DFT results

1. Ag2Cu3NiSn2 (space group Pm, No. 6), -2.4% biaxial strain in the (001) plane: DFT (PBE) a-axis length 4.904 Å, cell parameter along the b axis 4.353 Å, c 5.924 Å, crystallographic density Dx 9.231 g/cc, average distance from each atom to its closest neighbor 2.649 Å, minimum first-shell distance around Cu 2.574 Å
2. Sn2Si2CGe3 (space group Cmm2): DFT-LDA a-axis length 7.782 Å, cell parameter along the b axis 15.49 Å, c 5.511 Å, crystallographic density Dx 5.236 g/cc, average distance from each atom to its closest neighbor 2.224 Å